{"compound": "alpha-cristobalite SiO2 (101) surface, single silanol coverage 4.9 /nm²", "system": "reaction O-Y(C5H5)2* + O3 → O-Y(C5H5)(C5H5O3)* (oxidant's insertion; following O-H* + YCp3 → O-Y(C5H5)2* + CpH; the grafted Y is bonded to one O and one OH of the surface), lateral cell area of 1.63 nm²", "method": "RPBE//r2SCAN+rVV10", "remark": "not checked against measurements", "ΔE_ads before reaction (negative if bound) [eV]": -0.20, "reaction energy ΔE, separated reactants → product [eV]": -0.32}